First-principles data

ferroelectric orthorhombic (Pca2_1) Hf0.5Zr0.5O2(001) sandwiched between TiC(110) electrodes under short-circuit conditions, 8 cation planes thick, ordered alloy, rock-salt TiC strained to fit the film, single domain, polarization counted from cubic fluorite; RPBE on r2SCAN+rVV10 geometries (remark: the same calculation in r2SCAN+rVV10 missed its lab check; an electrode reconstructed; an interface reacted; includes any change in the interface's bonding); electron barrier with polarization pointing away from the electrode minus that with it pointing toward the electrode: 0.52 eV
zircon-type hafnium silicate, N-for-O substitution adjacent to a P-for-Si substitution, charge +1, spin 1/2, about Cs symmetry, nucleus: Hf with 7 O at 2.11 to 2.42 Å and 1 N at 2.32 Å, 2.32 Å from the atom with the most spin; HSE06 (remark: the isotropic part lacks core polarization); isotropic hyperfine coupling constant of ¹⁷⁷Hf: -14.7 MHz; ¹⁷⁷Hf dipolar HFC A_dip (A∥ = A_iso + 2A_dip): -0.58 MHz
indium gallium oxide (amorphous, 3 In per 1 Ga), In atom (bonded to 5 O; 2.86 Å from the defect) at interstitial H (charge -1; as a hydroxyl; nearest metals Ga at 2.4 Å, In at 2.6 Å, In at 2.7 Å, In at 2.8 Å and In at 2.9 Å); r²SCAN (remark: such values missed their lab check, which had only other elements; a learned potential made the glass; metals trap two of the electrons, and in HSE06 such forms are almost never as stable as charge +1; includes a lasting rearrangement of the glass); ¹¹⁵In quadrupolar coupling constant C_Q: 385 MHz; electric field gradient asymmetry parameter: 0.65
ruthenium monosilicide in Pm-3m, B at an interstitial site adjacent to a Ru-site vacancy; LAK + defect scattering theory (remark: not checked against measurements); dρ_0/dc (c → 0): 11.3 μΩ cm per at.%